Calculated properties

Crystal, Space group, System, Functional, Remark, Result
the gas-phase ion-pair formation e⁻ + Rh(O2CH)3 → Rh(O2CH)2⁻ + O2CH⁺ (rearranged) + e⁻, -, -, ωB97M-V//ωB97X-D3(BJ), not checked against measurements, thermochemical reaction threshold ΔE(0 K) 8.38 eV
beta-gallium sesquioxide, C2/m, "interstitial N atom, total magnetic moment 1 μB for q = 0 and 0 μB for q = -1, metastable configuration at q = 0", HISS, "the carrier changes its orbital on the way; the host also self-traps holes; from an extrapolated curve; such barriers missed their lab check, and real ones can be far lower", "height of the crossing point above the initial-state minimum in the configuration coordinate diagram, hole capture at q = -1 0.47 eV"
bare TiN(100), -, "reaction Ru(tmm)(CO)3 → Ru(tmm)(CO)2* + CO* (Ru(tmm)(CO)3 = tricarbonyl(trimethylenemethane)ruthenium) at a full inhibitor layer of butylamine (bound by BuNH2 → C4H10N* + ½ H2; 5.6 per nm²), 1.78 nm² cell", optB88-vdW//r2SCAN+rVV10, "not checked against measurements; from a constrained structure, not a true saddle", "apparent activation energy relative to the separated reactants 3.68 eV; increase in TS energy caused by the inhibitor, relative to the uninhibited surface, each at its best site 4.26 eV"
Mo(PhEt)2 adsorbed on Mo(111), -, PhEt: ethylbenzene, optB88-vdW//rev-vdW-DF2, "the same calculation in rev-vdW-DF2 missed its lab check; some starts fell apart, so it may be short-lived", ΔE_ads (negative for stable adsorption) -2.11 eV; formation energy referenced to solid Mo and gas-phase CH₄ and H₂ 14.15 eV